Simulation summary

Crystal, Symmetry, System, Method, Remark, Highest-frequency Γ mode without LO–TO splitting [cm-1]
Ba2OPo, P4/nmm, -, r2SCAN, without LO-TO splitting, 360
orthorhombic Al2NP, "Pmc21, no. 26", -, PBEsol, without LO-TO splitting, 664
orthorhombic Mo3Nb, "Immm, no. 71", external pressure of 8 GPa, r2SCAN, without LO-TO splitting, 283
tetragonal ordered Mg0.6Zn0.4Se, "I-4m2, no. 119", uniaxial strain ∥ [110]: +3%, r2SCAN, without LO-TO splitting, 339
tetragonal PbTi2Zr2Sb, "I4mm, no. 107", -, PBEsol, without LO-TO splitting, 293
CdPd2Cu, Fm-3m, -, HSE06, without LO-TO splitting, 187
triclinic ordered InAl0.5Ga0.5BAs3, "P1, no. 1", -, PET-OMat-S (machine-learned potential), without LO-TO splitting, 590
monoclinic ordered Ba0.5Sr1.5MgAs2, "Cm, no. 8", -, r2SCAN, without LO-TO splitting, 275
cubic AlCu4Ti, "F-43m, no. 216", -, PET-MAD-S 1.6 (machine-learned potential), without LO-TO splitting, 378
tetragonal In2CuPS2, "I-4m2, no. 119", -, PBEsol, without LO-TO splitting, 328
monoclinic Ag2Te2S, "C2/m, no. 12", -, r2SCAN, without LO-TO splitting, 307
tetragonal ordered PdAl0.5Ga0.5, "P4/mmm, no. 123", -, HSE12, without LO-TO splitting, 243
Cd3HgS2Se2, R3m, -, r2SCAN, without LO-TO splitting, 280
hexagonal hafnium diselenide (HfSe2), "P63mc, no. 186", -, optB88-vdW, without LO-TO splitting, 222
tetragonal Zn2Hg2BeSe5, "I-4m2, no. 119", uniaxial strain ∥ [100]: -1.2%, PBEsol, without LO-TO splitting, 474
orthorhombic SnAlMn, "Pnma, no. 62", biaxially strained by +0.8% in the (001) plane, PBEsol, without LO-TO splitting, 376